HSE06 at r2SCAN's lattice gives C on O's site next to N on O's site in alpha-quartz SiO2 (P3221) (charge +1, C1 symmetry, local vibrational mode: the 2nd highest of 2, in a phonon gap) (remark: its lab check passed, but had no case like this; may lie within the host's longitudinal optical band) a harmonic wavenumber of 917 cm-1.
HSE06 on r2SCAN geometries predicts that an O atom (neighbours Ga at 1.88 Å (which has 3 O), Ga at 1.88 Å (4 O), Zn at 2.08 Å (4 O), Zn at 2.34 Å (4 O); 2.84 Å from the defect) at an O vacancy holding one H (charge +1; as H on metal; the missing O was bonded to 1 In, 1 Ga and 1 Zn; nearest metals Ga at 1.5 Å, Zn at 2.4 Å, In at 3.3 Å, Zn at 3.4 Å and Zn at 3.4 Å) in low-density a-InGaZnO4 (ρ = 5.24 g/cm³) (remark: such values missed their lab check; a learned potential made the glass) has a quadrupole coupling C_Q of ¹⁷O of 4.13 MHz and a field-gradient asymmetry η of 0.59.
optB88-vdW//r2SCAN+rVV10 predicts that the reaction [C6H6N]* + MoCl5 → Cl* + [C6H6N]MoCl4 at a full inhibitor layer of aniline (bound by aniline → C6H6N* + ½ H2; 4.5 per nm²) on bare TiN(100) (1.78 nm² cell) (remark: not checked against measurements; other bonds change too) has a reaction energy (from the separated reactants to the separated products) of -0.24 eV.
PBEsol ΔSCF on r2SCAN geometries gives a phosphorus atom occupying an aluminum lattice site (PAl) in corundum (Al2O3) (charge 0, atom: O with 1 P at 1.73 Å and 3 Al at 1.88 to 2.18 Å, 1.7 Å from the defect) (remark: such values missed their lab check) a core-level O 1s binding-energy shift (relative to the perfect crystal) of 0.57 eV.
DFT-r2SCAN predicts that an arsenic atom occupying a tin lattice site (AsSn) in cassiterite (SnO2) has a Bader charge of the As atom (defect charge +1) of 2.80 e.
r2SCAN+rVV10//rev-vdW-DF2 gives the dissociation of adsorbed NHN into adsorbed NH and N on Mo(110) (remark: not checked against measurements) a reaction energy (each species adsorbed separately) of -2.31 eV.
harmonic transition-state theory on rev-vdW-DF2 gives the reaction Ti(N(CH3)2)(Cp)* → Ti(N(CH3)2)* + (Cp)* on Al-terminated Al3Ti(110) (remark: this method missed its lab check on barriers; the program warned about an electronic state) a log10 of the forward rate constant in s⁻¹ (200 °C) of -10.0, a log10 of the forward rate constant in s⁻¹ (300 °C) of -5.8, a log10 of the forward rate constant in s⁻¹ (400 °C) of -2.9 and a log10 of the backward rate constant in s⁻¹ (300 °C, per site at unit coverages) of 6.3.
HISS gives a complex of an interstitial hydrogen atom and a substitutional gold atom (H_i–Au_Si) in Si-I (μ_tot(q = -1) = 1 μB, μ_tot(q = -2) = 0 μB) (remark: such values missed their lab check) a relaxation energy (charge -1, from the geometry of charge -2) of 0.16 eV, a Huang Rhys factor (charge -1, from the geometry of charge -2) of 10, an effective phonon energy (charge -1, along the -1/-2 configuration coordinate) of 16 meV, a relaxation energy (charge -2, from the geometry of charge -1) of 0.16 eV, a Huang Rhys factor (charge -2, from the geometry of charge -1) of 10 and an effective phonon energy (charge -2, along the -1/-2 configuration coordinate) of 16 meV.
rev-vdW-DF2//r2SCAN+rVV10 predicts that the reaction O(surface) + Cl2(g) → 2 Cl(surface) + 1/2 O2(g) on initially clean m-ZrO2(-111) after O → 2 Cl exchange at 6.8 O sites per nm² (cell area 1.33 nm²) (remark: not checked against measurements; a rebuilt layer, which a real surface needn't reach) has a mean reaction energy (from zero up to this coverage) of -0.03 eV.
RPBE on r2SCAN+rVV10 geometries gives one Rh atom on free-standing monolayer 1H-MoS2 with one Mo vacancy (remark: the same calculation in r2SCAN+rVV10 missed its lab check) a binding energy (at its deepest site, against the free atom, positive if bound) of 8.01 eV, an energy relative to the free atom (at the transition state for passing through) of -4.68 eV, an energy relative to an adatom on the pristine sheet (at its deepest site) of -5.66 eV and an energy relative to an adatom on the pristine sheet (at the transition state for passing through) of -2.33 eV.
transition-state theory on rev-vdW-DF2//r2SCAN+rVV10 gives the reaction Ru(tmm)(CO)3 → Ru(tmm)(CO)2* + CO (Ru(tmm)(CO)3 = tricarbonyl(trimethylenemethane)ruthenium) at a full inhibitor layer of (dimethylamino)trimethylsilane (bound by SiMe3(NMe2) + H* → SiC3H9* + C2H7N; 2.7 per nm²), less one molecule per cell, on amorphous MoO3 with 4.1 OH per nm² (a model of molybdenum's native oxide) (1.46 nm² cell, gas at 10 Pa) (remark: not checked against measurements; a structure isn't fully relaxed; from a constrained structure, not a true saddle; one patch of a glass that a learned potential made; with estimated vibrations) a log10 of the rate constant of the reaction from the adsorbed state in s⁻¹ (250 °C) of -4.4.
r2SCAN+rVV10 predicts that the reaction MoO2Cl2 → MoOCl2* + O* at a full inhibitor layer of 3-hexyne (bound by hexyne → C6H9* + ½ H2; 3.2 per nm²), less one molecule per cell, on Ru (0001), bare (supercell area of 1.57 nm²) (remark: not checked against measurements) has a reaction energy (from the separated reactants to the adsorbed products) of -1.56 eV.